DFT results

At the detailed balance with unit sticking on rev-vdW-DF2 level, adsorbed BCl3 on Co(0001) (remark: this method missed its lab check on binding energies) shows a common logarithm of the desorption rate coefficient k_des in s⁻¹ at 200 °C of 2.9, a common logarithm of the desorption rate coefficient k_des in s⁻¹ at 300 °C of 5.1 and a common logarithm of the desorption rate coefficient k_des in s⁻¹ at 400 °C of 6.6.

At the ωB97M-V//PBE0-D3(BJ) level, the gas-phase reaction SiBr2I2 → SiBrI2 + Br (remark: not checked against measurements) shows a Δ_rH(298 K) of 348.8 kJ mol⁻¹.

At the rev-vdW-DF2 level, one hafnium atom incorporated on the niobium sublattice of NbSi2 at 1.2 Å below the silicon-terminated (10-12) face (remark: this method missed its lab check on pure metals) shows an E_f(Hf_Nb) with respect to solid Hf and Nb of -0.08 eV and a segregation energy relative to the equivalent site 4.1 Å below the surface (negative if this site is favored) of -0.31 eV.

According to PBE0-D3(BJ)//ωB97X-D3(BJ), gaseous TeMe2 (name: dimethyltellurium) (remark: not checked against measurements; the ion is at best metastable) has an electron affinity E(optimized neutral) − E(optimized anion) of -0.41 eV and a vertical electron detachment energy of the anion of 0.42 eV.

According to HSE06 (relaxed in HSE06) + transition-state theory with r2SCAN prefactors, interstitial H in amorphous InGaZnO4 (cooled at 270 K/ps) (168-atom sample no. 8) (remark: a learned potential made the glass; the activation energy is too high, to judge by measurements) has a log10 diffusion coefficient (cm²/s) of the defect with charge +1 at T = 100 °C of -16.3, a log10 diffusion coefficient (cm²/s) of the defect with charge +1 at T = 200 °C of -13.2, a log10 diffusion coefficient (cm²/s) of the defect with charge +1 at T = 300 °C of -11.2 and a log10 diffusion coefficient (cm²/s) of the defect with charge +1 at T = 400 °C of -9.8.

At the HSE06 on r2SCAN+rVV10 geometries level, wurtzite GaN in which Ca replaces 12.5% of the cations and 4.17% of the N sites are left vacant for charge compensation (stress-free, one quasi-random Ga42Ca6N46 cell, lowest unconstrained path found for polarization reversal in 48 formula units) (remark: not checked against measurements) shows a barrier height for polarization switching of 66.8 meV per formula unit.

At the ωB97M-V//PBE0-D3(BJ) level, the gas-phase reaction PMe3 + NH3 → PMe2(NH2) + CH4 (remark: not checked against measurements) shows a ΔH_rxn at 298 K of -22.7 kJ mol⁻¹, a Δ_rG (298 K, 1 bar) of -24 kJ mol⁻¹, a Δ_rG (500 K, 1 bar) of -26 kJ mol⁻¹ and a Δ_rG (700 K, 1 bar) of -27 kJ mol⁻¹.

According to DD-RSH-CAM, substitutional Cr on the Zn site in wurtzite ZnO [P6_3mc] (remark: not converged with the cell's size; less sure for a partly filled d or f shell; the host's gap may be too wide; this method missed its lab check) has a charge-state transition level (+2/+3) referenced to the VBM of 0.40 eV and a charge-state transition level (+2/+3) under the CBM of 3.54 eV.

According to PBEsol + transition-state theory with r2SCAN vibrations, hexagonal intermetallic Al3Y [P6_3/mmc] (stoichiometric crystal) (remark: the same calculation in r2SCAN missed its lab check on diffusion in compounds; a lower path may exist) has an E_a of Y net-transport diffusivity (not tracer) at 300 °C, ∥ c of 4.54 eV, a log₁₀(D_c / cm² s⁻¹) for net Y transport at 100 °C (non-tracer) of -59.1, a log₁₀(D_c / cm² s⁻¹) for net Y transport at 300 °C (non-tracer) of -37.7 and a log₁₀(D_c / cm² s⁻¹) for net Y transport at 400 °C (non-tracer) of -31.7.

According to hybrid DFT (HSE06), orthorhombic Pca2_1 Hf0.5Zr0.5O2 with Y and Ti on 6.25% and 3.12% of the cation sites and compensating V_O on 1.56% of the O sites (stress-free, one quasi-random Zr15Hf14Y2TiO63 cell) (remark: not checked against measurements) has a bulk modulus K (VRH) of 185 GPa and a shear modulus (Voigt–Reuss–Hill average) of 98 GPa.

According to CCSD(T)//ωB97X-D3(BJ), the insertion AlH(CH3)2(g) + SiH2(g) → AlH(SiH2CH3)(CH3)(g) has a Δ_rH(298 K) of -215.4 kJ mol⁻¹.

At the hybrid DFT (HSE06) level, S on O's site in rutile GeO2 [P42/mnm] (neutral) shows a separation between the sulfur atom and each of its 2 nearest germanium atoms of 2.12 Å, a S–Ge bond-stretching stiffness for each of the 2 Ge atoms closest to S of 17.4 eV/Å², a d(S–Ge) for the 3rd nearest Ge atom of 2.12 Å and a S–Ge stretching force constant for the 3rd nearest Ge atom of 16.4 eV/Å².

According to DD-RSH-CAM, an interstitial Mo atom in zinc-blende BN (remark: a lower state may be missing; not converged with the cell's size; this method missed its lab check on levels) has a FWHM at 300 K of the luminescence from electron capture by a centre of charge +1 of 0.63 eV.

At the optB88-vdW//rev-vdW-DF2 level, Ta(NH2)(HF) adsorbed on the N termination of epsilon-TaN(10-11) (remark: the same calculation in rev-vdW-DF2 missed its lab check; some starts fell apart, so it may be short-lived) shows a formation energy w.r.t. Ta(s) + HF(g) + NH3(g) + H2(g) of -1.31 eV.

According to LAK on r2SCAN geometries, an In atom (neighbours O at 2.12, 2.15, 2.17, 2.26 and 2.30 Å; nearest metal Ga at 3.23 Å; 1.9 Å from the defect) at an O vacancy holding one H (charge 0; as H on metal; the missing O was bonded to 3 In and 1 Zn; nearest metals In at 1.9 Å, Ga at 1.9 Å, In at 2.5 Å, In at 3.0 Å and Zn at 3.0 Å) in a-InGaZnO (In:Ga:Zn = 4:1:1) (remark: a learned potential made the glass; the structure isn't a minimum in HSE06; it may ionize in a larger cell; this form is never the stable one in HSE06) has a l = 0 component of the spin population in the atom's PAW augmentation sphere of 0.041 electrons, a p-projected spin density integrated over the atomic PAW sphere of 0.044 electrons and a n_d↑ − n_d↓ in the atom's PAW sphere of 0.010 electrons.

According to HSE06 on r2SCAN+rVV10 geometries, polar orthorhombic (Pca21) HfO2 with Ti on 6.25% of the cation sites ((001) film at -3% biaxial strain, one quasi-random Hf30Ti2O64 cell) (remark: not checked against measurements) has a computed VBM–CBM gap (counting any defect levels) of 4.71 eV.

According to RPBE, SiH4 on the bare (010) surface of orthorhombic NiSi (Pnma, b the shortest lattice parameter) (coverage 0.89 per nm², reacted: split into SiH3 (on Ni and Si) and H (on Si), 1 Si-H bond opened) (remark: not checked against measurements; the thin slab distorts; the surface is metastable, as it has a lower form; other products may be lower) has a reactive adsorption energy E_ads vs. gas-phase adsorbate (more negative = stronger binding) of -0.82 eV.

At the rev-vdW-DF2 level, one rhodium atom on an unsupported 1H-phase NbS2 monolayer with one sulfur vacancy on the upper side (where it lands from above) shows a QTAIM charge of Rh of -0.45 e, a m_Hirshfeld(Rh) of 0.00 μB, a N↑ − N↓ of 0 μB and a d_min(Rh–Nb) of 2.50 Å.

According to r2SCAN-D4//ωB97X-D3(BJ), the gas-phase ion-pair dissociation e⁻ + SiHCl2 → SiCl2⁺ + H⁻ + e⁻ (remark: not checked against measurements) has a thermodynamic threshold (T = 0 K) of 10.86 eV.

According to r2SCAN+rVV10, the band of the scissor of NH2 bonded to Mo (one mode per cell) at the reacting site after the step N-MoF5* + NH3 → N-MoF4(NH2)* + HF (earlier: MoF6 binds at N-H and loses F as HF; one surface proton had also moved) on (0001)-oriented β-Si3N4 with 6.0 NH2 and 6.0 NH surface species per nm² (1.5 nm² cell) (remark: not checked against measurements; the product may have lower forms) has an out-of-plane IR intensity per cell of 11 km/mol.

At the PBE0-D3(BJ)/SMD//B3LYP-D4 with 12 explicit outer waters level, the proton dissociation step [Fe(NH3)3(H2O)3]^3+ <=> [Fe(NH3)3(OH)(H2O)2]^2+ + H^+ in water (remark: the same calculation in ωB97M-V/SMD missed its lab check; the method's mean absolute error on like measurements is 2.2 log units) shows a negative base-10 logarithm of the acid dissociation constant at 25 °C of 0.2.

At the optB88-vdW//rev-vdW-DF2 level, dissociation of adsorbed Zn(C2H5)(acac) into adsorbed Zn(C2H5) and adsorbed acetylacetonate on the (111) surface of Ir (acac: acetylacetonate) (remark: the same calculation in rev-vdW-DF2 missed its lab check) shows an intrinsic activation energy of the surface step, from the adsorbed reactant of 0.47 eV and a transition-state energy referenced to the vapor-phase reactant of -2.05 eV.

According to r2SCAN+rVV10//rev-vdW-DF2, CH2C(C)NC* → CH2CC* + CN* on Co/Si-terminated CoSi(100) (remark: not checked against measurements; the slab's lower magnetic state isn't used) has a reaction energy at infinite separation of the adsorbed species of 0.39 eV.

At the r2SCAN-D4//ωB97X-D3(BJ) level, the gas-phase dissociative ionization e⁻ + AsHI → AsI + H⁺ + 2 e⁻ (remark: not checked against measurements) shows a thermodynamic threshold (T = 0 K) of 16.33 eV.

According to ωB97M-V//ωB97X-D3(BJ), gaseous In(iPr)3 (name: triisopropylindium) (remark: not checked against measurements) has an IP_vert of 7.86 eV, an adiabatic ionisation energy of 6.97 eV, an electron affinity E(optimized neutral) − E(optimized anion) of 0.52 eV and a vertical electron detachment energy of the anion of 1.15 eV.

According to ωB97M-V//ωB97X-D3(BJ), the gas-phase reaction HSCH2CH2SH⁺ → HSCH2CH2S⁺ (rearranged) + H (parent molecule: 1,2-ethanedithiol) (remark: not checked against measurements) has an energy change on dissociation at 0 K of 1.79 eV.

At the ωB97M-V//ωB97X-D3(BJ) level, gaseous Mo(NMe2)⁺ (cation of: (dimethylamido)molybdenum) shows a spin degeneracy of the electronic ground state of 5.

According to r2SCAN+rVV10 on rescaled rev-vdW-DF2 geometries, one indium atom incorporated on the cobalt sublattice of CoSi2 at 0.7 Å below the silicon-terminated (111) face (In relaxes off the site) (remark: the same calculation in rev-vdW-DF2 missed its lab check on pure metals; the thin clean slab is slightly more stable with its upper planes slid; reference state: metastable, as a structure with a displaced host atom lies lower) has a segregation energy relative to the equivalent site 3.8 Å below the surface (negative if this site is favored) of -2.77 eV.

According to r2SCAN-D4//ωB97X-D3(BJ), the gas-phase dissociation SnMeBr3 → SnMeBr2 + Br (remark: not checked against measurements) has a dissociation energy at 0 K of 3.15 eV.

According to r2SCAN+rVV10, the reaction AsH3(g) → AsH2* + H* (dissociative adsorption) at the two atoms of one dimer (bare Si and bare Si) on clean Si(001)-2×1, with one As atom in the nearest like top site that isn't bonded to the site (2.36 nm² cell) (remark: this method missed its lab check on barriers; a lower path may exist; the adsorbed state is at another site) has a forward reaction barrier from the adsorbed state of 0.65 eV.

According to B2GP-PLYP-D3(BJ)//ωB97X-D3(BJ), the gas-phase ion-pair formation e⁻ + SiF3(dmp) → SiF2(dmp)⁺ + F⁻ + e⁻ (dmp: 3-dimethylaminopropyl) (remark: not checked against measurements) has a thermodynamic threshold (T = 0 K) of 7.82 eV.

According to rev-vdW-DF2, an adlayer of atomic H on Mo/Si-terminated tetragonal MoSi2(110) (1.25 nm² cell) has a work function Φ at 22.4 nm⁻² of 4.82 eV, a q_Bader per adsorbate (average, 22.4 nm⁻²) of -0.44 e, a work function Φ at 24.0 nm⁻² of 4.54 eV and a q_Bader per adsorbate (average, 24.0 nm⁻²) of -0.42 e.